Calculated properties

EV93 predicts that Ag1 Cu1 Sn1 Te4 Zn1 in I-4 (on the lattice of AgCuZnGeTe4) (remark: doubtful: the gap is so narrow that the bands may be crossed or inverted) has a calculated lowest direct bandgap of 0.098 eV.